DFT results

monoclinic FePdTeO₆ (C2); r²SCAN+U; electrons per atom (filled shells, Te 5p) 1.2; band centre from the valence band top (filled shells, Te 5p) -6.87 eV; electrons per atom (filled shells, O 2p) 5.0; band centre from the valence band top (filled shells, O 2p) -4.15 eV